When C-site B at the C-core 90° partial (Shockley type, basal plane) in hexagonal SiC in P6_3mc (4H polytype, Burgers vector 1/3⟨1-100⟩, line along ⟨11-20⟩, glide plane (0001), core structure: glide set, with the single-period reconstruction, one defect per 12.3 Å of line) is calculated with DFT-r2SCAN (remark: not checked against measurements), the Fermi level above the bulk VBM at which the defect at the core changes between charge states 0 and -1 is 1.10 eV and the ε(0/-1) − E_VBM in the bulk is 0.35 eV.